| Formula | Symmetry | System | Method | Substitutional energy [eV] |
|---|---|---|---|---|
| TaWSSe3 | P-3m1 | Sb substituting for Se (site 2 of 3), 1 in 18 | HSE06+D3(BJ) | 1.97 |